DFT results

MoSi2-type Au2Al (space group I4/mmm) was studied in DFT (PBEsol), where its atomic volume equals 16 Å³ per atom. KBiSSe (space group R3m, no. 160) was studied in PET-OMAD-S (machine-learned potential), where its atomic volume equals 28 Å³ per atom.